DFT results

* KCaCO3F [P-6m2], biaxially strained by +2% in the (0001) plane: vdW-DF-cx electron band mass 0.61 mₑ
* cubic perovskite PbTiO3: DFT (r2SCAN) (remark: doubtful) electron band mass 0.71 mₑ
* Cd2HgZnS4 [P3m1], P3m1 configuration, 30% heteroatomic pairs: DFT-PBEsol electron band mass 0.08 mₑ
* Ge3Si3N8 [C2], +1% strain along [100], no Poisson relaxation: GLLB-SC electron band mass 0.33 mₑ
* K4Cl3Br [R-3m], biaxially strained by +3% in the (0001) plane: RPBE+D3 electron band mass 0.44 mₑ
* La3Si2N3O4 [Immm]: DFT-PBE electron band mass 0.48 mₑ
* MgO [Fm-3m], +3% biaxial strain in the (001) plane, other dimensions held: DFT-PBEsol electron band mass 0.32 mₑ
* CsLaAsCl [R3m]: DFT-PBEsol electron band mass 0.77 mₑ
* CaZnO2 [R3m]: DFT-PBEsol electron band mass 0.26 mₑ
* Hf3ZrSe8 [C2/m], +2% biaxial strain in the (100) plane, other dimensions held: DFT-PBE (remark: doubtful) electron band mass 0.52 mₑ
* double perovskite Ba2YNbO6, [111] axis strained uniaxially by -3%: DFT-PBEsol electron band mass 0.62 mₑ
* Sc2InN3 [P-3m1], +1% biaxial strain in the (10-10) plane: r²SCAN+D3(BJ) (remark: doubtful) electron band mass 0.59 mₑ
* ScIn2N3 [P3m1]: WC electron band mass 0.13 mₑ
* 4H-ZnS: DFT-PBE electron band mass 0.17 mₑ [observed: ZnS (phase not stated): electron mass = 0.28 m_e (at Γ)]
* Cd2MgWO6 [I4/m]: LDA+U electron band mass 0.33 mₑ
* Zn2ScAl3O8 [R-3m]: DFT-PBEsol electron band mass 0.35 mₑ
* MnN2O6 [Pa-3]: DFT-PBEsol (remark: doubtful) electron band mass 2.10 mₑ
* HfWO5 [Pmn21]: DFT (r2SCAN) electron band mass 0.83 mₑ
* Cr2O3 [R-3c]: DFT-PBE (remark: doubtful) electron band mass 3.63 mₑ
* Sn2GeSi5 [Cmm2]: DFT (r2SCAN) (remark: doubtful) electron band mass 0.32 mₑ
* CdZn5SeTe5 [P3m1], +2.4% (11-20) biaxial strain, out-of-plane dimension fixed: DFT-PBEsol (remark: doubtful: the gap is so narrow that the bands may be inverted) electron band mass 0.07 mₑ
* Ba2LaNbO6 [C2/m]: DFT-PBE electron band mass 0.84 mₑ
* SrAl2TiO6 [I-42m]: AM05 electron band mass 1.33 mₑ
* CdSn3O4 [P4mm]: rev-vdW-DF2 electron band mass 0.95 mₑ